Computed values

reaction Al(N(CH3)2)(dmap)* → Al(dmap)* + N(CH3)2* on Al/Cu-terminated θ-CuAl2(101), dmap: 1-dimethylamino-2-propoxide by rev-vdW-DF2 → Al-N distance in the transition state (breaking bond) 3.30 Å, magnitude of the transition state's imaginary frequency (rigid slab) 106 cm-1, net Bader charge on the adsorbate in the transition state 0.12 e, zero-point correction to the forward barrier -0.06 eV